Simulation summary

* baddeleyite-type hafnium oxide, nearest-neighbor Ti_Hf–N_i pair, 0 charge state, S = 1/2, symmetry close to C1: PBEsol on HSE06 geometries (remark: this charge is never the stable one) total spin-up minus spin-down population of the Hf atoms 0.04 electrons, total spin-up minus spin-down population of the N atoms 0.49 electrons, total spin-up minus spin-down population of the O atoms 0.50 electrons, total spin-up minus spin-down population of the Ti atoms -0.03 electrons